First-principles data

When gaseous In(C17H32N3)(Me)2 (C17H32N3 has SMILES CCN(CC)C(=NC1CCCCC1)[N-]C1CCCCC1) (from the crystal with space group C2/c, 2 formula units per primitive cell, hypothetical packing copied from the Al analogue) is calculated with rev-vdW-DF2, the permanent dipole moment is 2.98 D, the mean bond length ⟨d(In–N)⟩ is 2.250 Å and the mean bond length ⟨d(In–C)⟩ is 2.176 Å.
We ran r2SCAN ΔSCF on r2SCAN+rVV10 geometries on a surface Hf atom (bonded to 6 O, and to Cl of the adsorbate; 1.4 Å below the adsorbate-free surface's top heavy atom) beside intact adsorbed SiMe3Cl on clean monoclinic HfO2(-111) slab (at a coverage of 0.76/nm²) (remark: its lab check passed, but had no case like this; at best metastable, as a reacted form is lower; less sure for a transition metal in a compound) and found that its ΔBE(Hf 4f7/2) vs. the substrate peak is 0.17 eV, its Hf 4f7/2 core-level shift excluding final-state screening, relative to the same line of the substrate is 0.14 eV and its final-state (screening) contribution to the Hf 4f7/2 binding energy shift from the substrate line is 0.03 eV.
When an O vacancy (charge +1; the missing O was bonded to 2 Ga and 1 Zn; nearest metals Ga at 1.8 Å, Zn at 2.1 Å, Ga at 2.5 Å, In at 3.4 Å and In at 3.7 Å) in underdense amorphous InGaZnO4 of density 5.24 g/cm³ is calculated with r2SCAN (remark: not checked against measurements; a learned potential made the glass; this form is never the stable one in HSE06), the standard deviation of the complete electron paramagnetic resonance line shape from hyperfine coupling to indium, gallium and hydrogen nuclei is 133.9 mT, the residual In, Ga and H hyperfine-induced ESR width without the dominant nucleus (SD of the full spectrum about its centre) is 10.9 mT and the spin-density participation ratio normalised to a cell of about 170 atoms is 0.028.
When B19 AuCd (Pmma) (axes b < a < c) is calculated with RPBE + Boltzmann transport with electron-phonon scattering (remark: the same calculation in r2SCAN missed its lab check), the ρph along the a axis at 295 K is 9.32 μΩ-cm, the electrical resistivity due to phonon scattering at 295 K, current along b is 11.3 μΩ-cm, the phonon-limited electrical resistivity along c at 295 K is 11.0 μΩ-cm, the phonon-limited electrical resistivity at 295 K from the direction-averaged conductivity is 10.5 μΩ-cm and the electron mean free path λ at 295 K, from the ρλ product and the phonon-limited resistivity is 9.22 nm.
We ran LAK on r2SCAN geometries on an H atom (of a hydroxyl; nearest O at 1.002 and 1.67 Å; its O has Ga at 1.92 Å (which has 4 O), Zn at 2.04 Å (4 O), In at 2.47 Å (6 O)) at interstitial H (charge +1; as a hydroxyl; nearest metals Zn at 2.2 Å, Ga at 2.4 Å, In at 2.5 Å, In at 2.8 Å and In at 2.9 Å) in amorphous oxide with a metal composition of In:Ga:Zn = 5:1:3 (remark: such values missed their lab check, which had only other elements; a learned potential made the glass) and found that its ²H C_Q is 0.180 MHz and its electric field gradient asymmetry parameter is 0.10.
We ran LAK on r2SCAN geometries on a Zn atom (bonded to 4 O; 3.82 Å from the defect) at interstitial H (charge +1; as a hydroxyl; nearest metals In at 2.6 Å, Ga at 2.6 Å, In at 2.7 Å, Ga at 2.8 Å and In at 2.8 Å) in amorphous oxide with a metal composition of In:Ga:Zn = 2:1:1 (remark: such values missed their lab check; a learned potential made the glass) and found that its zinc-67 quadrupolar coupling C_Q is 25.0 MHz.
We ran r2SCAN+rVV10 on rutile-phase TiO2 containing 2 Lu in place of Ti and 1 vacant O site per 16 formula units (most stable configuration found, fully relaxed cell, P1 symmetry) (remark: not checked against measurements; the rutile cell can't hold a distortion that may lower it; 4f levels left out) and found that its O character of the VBM is 0.98, its proportion of the conduction band edge derived from titanium states is 0.92 and its proportion of the conduction band edge derived from oxygen states is 0.07.
When an O atom (bonded to 2 Si at 1.69 to 1.70 Å with an angle of 115°; 2.3 Å from the defect's centre; 2.1 Å into the amorphous Si3N4 from the interface) at a Si dangling bond (backed by three N) (charge 0; spin moment 1 μB; 2.3 Å into the amorphous Si3N4 from the interface) in a stack of SiO2 over Si3N4 (model #2) is calculated with PBEsol ΔSCF on HSE06 geometries (remark: atoms' shifts narrowly missed their lab check; one small model of the interface; the mean of any spin-split line), the XPS binding-energy shift of O 1s from the same atom's defect-free value is 0.00 eV.
We ran HSE06 band edges on the r2SCAN+rVV10 line-up on a shorted capacitor of wurtzite Al0.67Sc0.33N (0001) between Ir(111) electrodes (8 cation planes thick, ordered alloy with zigzag chains of the rarer cation, fcc Ir strained to fit the film, abrupt single-domain model) (remark: this method missed its lab check) and found that its electron injection barrier at the electrode from which the polarization points away is 1.91 eV, its n-type Schottky barrier with polarisation pointing towards the interface is 2.35 eV, its Φp (P pointing away from the interface) is 2.32 eV and its hole injection barrier at the electrode to which the polarization points is 1.89 eV.
When a GaS monolayer on a polar single-layer α-In2Se3 substrate (commensurate 2×2/√3×√3 heterobilayer, twist angle 30°, strain applied to the polar layer, whose dipole points away from GaS on its 6-fold coordinated face) is calculated with rev-vdW-DF2 (remark: not checked against measurements), the valence band edge Ev relative to the vacuum above the top surface is -6.268 eV and the EC − E_vac,top is -5.725 eV.
When one Kr atom in amorphous ZrO2 (at one cell's lowest site, centred 2.2 Å from the nearest atom of the undisturbed glass, closest contact Kr to O 2.64 Å) is calculated with r2SCAN+rVV10 (remark: not checked against measurements; a learned potential made the glass), the solution energy (relative to the free gas, negative if bound) is 1.77 eV and the ZPE correction to E_sol is 0.03 eV.
When the Ta interstitial in beta-trisilicon tetranitride (charge +2, spin 3/2, about S6 symmetry, nucleus: Si with 4 N at 1.70 to 1.78 Å, 2.85 Å from the atom with the most spin, mean of 6 alike) is calculated with PBEsol on HSE06 geometries, the Voronoi spin population of the atom is 0.031 electrons.
When substitutional Co on the Al site at the Σ5(310)[001] symmetric tilt grain boundary of CsCl-type NiAl (3.86 solutes per nm² of boundary) is calculated with PBEsol, the cobalt solute magnetic moment is 1.39 μ_B.
We ran binary-encounter-Bethe (BEB) theory on Hartree-Fock orbitals with an ωB97M-V threshold on gaseous InHF2 (name: difluorohydridoindium) (remark: not checked against measurements) and found that its maximum total electron-impact ionization cross section is 5.87 Å² and its electron ionization (EI) cross-section peak energy is 113 eV.
When the reaction AlH2(iPr-amd)* → AlH2* + iPr-amd* on Al/Co-terminated CoAl(110) (iPr-amd: N,N'-diisopropylacetamidinate) is calculated with optB88-vdW//rev-vdW-DF2 (remark: this method puts whole depositions too far uphill), the reaction energy E_rxn, non-interacting separate adsorbates is 1.23 eV.
When Zn substituting for Zr in triclinic hafnium zirconate (P-1, No. 2) (ordered alloy) is calculated with HSE06 (remark: this charge state isn't settled), the nearest-neighbour Zn–O distance, charge state +2 is 1.95 Å, the off-centre displacement of the Zn atom at charge +2 is 0.82 Å, the nearest-neighbour Zn–O distance, charge state +1 is 2.01 Å, the off-centre displacement of the Zn atom at charge +1 is 0.54 Å, the nearest-neighbour Zn–O distance, charge state 0 is 2.00 Å and the off-centre displacement of the Zn atom at charge 0 is 0.30 Å.
When a free-standing (001) film of 6 cation layers cut from polar orthorhombic (Pca21) Hf0.5Zr0.5O2 (polar axis c, Hf and Zr in alternate planes, 1×2 cell, with 2 × (OH⁻ added on the positive face and H⁺ added on the negative face), doped with 2 Gd for Hf and 1 O vacancy per 53 Å² cell, dopants in the outermost cation layer at the polarization's positive face) is calculated with one-shot HSE06 on r2SCAN+rVV10 orbitals and geometries (remark: not checked against measurements; includes a lasting rearrangement of the host), the dopant solution energy (bixbyite Gd2O3 consumed, monoclinic HfO2 formed) is -0.347 eV per Gd.
When F-containing a-SiO2 with 5.5 HF/nm² adsorbed (rearranged structure) (1.45 nm² supercell) is calculated with HSE06//r2SCAN+rVV10 (remark: a rebuilt layer, which a real surface needn't reach; one patch of a glass that a learned potential made), the valence band maximum of the slab's upper half relative to vacuum is -9.52 eV and the conduction band edge of the slab's upper half on the absolute (vacuum) scale is -2.12 eV.
We ran r2SCAN+rVV10 on Bi/1H-WSe2 free-standing monolayer with two adjacent top-face Se monovacancies (one Bi atom) (adsorbed from below) (remark: this method missed its lab check) and found that its out-of-plane position relative to the sheet center plane is -4.88 Å.
When the reaction [C5H7O2]* + MoCp2H2 → H* + [C5H7O2]MoH(C5H5)2* (MoCp2H2 = bis(cyclopentadienyl)dihydridomolybdenum) at a full inhibitor layer of acetylacetone (enol) (bound by Hacac → C5H7O2* + ½ H2; 3.3 per nm²), less one molecule per cell, on bare (110) face of molybdenum (A = 1.54 nm², P = 10 Pa) is calculated with transition-state theory on optB88-vdW//r2SCAN+rVV10 (remark: not checked against measurements; from a constrained structure, not a true saddle; the final products' energy is unknown; with estimated vibrations), the log10 of the net rate per site in s⁻¹ at 150 °C, ignoring competing reactions is -48.8, the log10 of the net rate per site in s⁻¹ at 250 °C, ignoring competing reactions is -39.7 and the log10 of the net rate per site in s⁻¹ at 350 °C, ignoring competing reactions is -33.5.
We ran rev-vdW-DF2 on the reaction SiHN(CH3)2* → N(CH3)2* + SiH* on Si/Ti-terminated C54-TiSi2(131) (axes a < b < c) (remark: this method missed its lab check) and found that its forward activation barrier from the adsorbed reactant is 0.27 eV.
When the gas-phase dissociative ionization e⁻ + SiMe3(OAc) → SiMe3 + OAc⁺ (rearranged) + 2 e⁻ is calculated with PBE0-D3(BJ)//ωB97X-D3(BJ) (remark: not checked against measurements), the thermochemical reaction threshold ΔE(0 K) is 12.84 eV.
We ran PBE0-D3(BJ)/SMD//B3LYP-D4 on scission of the Si–N bond in a corner Si(NH2)-NH moiety of the Si4(NH)6 cage, a molecular model of silicon nitride with H substituents at the remaining corners, by aqueous HF2⁻ (3 additional explicit waters, etchant concentration 1 mol/L, associative mechanism, alternative to the lowest-energy path located) (remark: this method missed its lab check; ωB97M-V's Si-N barriers are far below those from measured etch rates) and found that its activation free energy at 25 °C (largest rise from the reactants or any earlier minimum) is 42.7 kJ mol⁻¹.
When the sublimation Zn2(C9H18NS2)4(s) → Zn2(C9H18NS2)4(g) (C9H18NS2 has SMILES CCCCN(CCCC)C(=S)[S-]) (molecular crystal, P21/c, Z = 4 (primitive cell), ordered model of the disordered structure) is calculated with PBE0-D4//rev-vdW-DF2 (remark: the same calculation in rev-vdW-DF2 missed its lab check on differences between like compounds), the electronic sublimation energy (no vibrational corrections) is 277.4 kJ mol⁻¹, the molar enthalpy of sublimation at T = 298 K, taken as the electronic sublimation energy minus 2RT is 272.5 kJ mol⁻¹ and the D4 contribution to ΔE_sub (static) is 282.8 kJ mol⁻¹.